Calculated properties

amorphous InGaZnO4 of low density (5.24 g/cm³), O atom (bonded to 2 In, 1 Ga and 1 Zn at 1.83 to 2.35 Å), defect-free, quenched sample 3 by r²SCAN (remark: such values missed their lab check; a learned potential made the glass) => nuclear quadrupole coupling constant C_Q of ¹⁷O -2.24 MHz, asymmetry parameter η of the electric field gradient tensor 0.61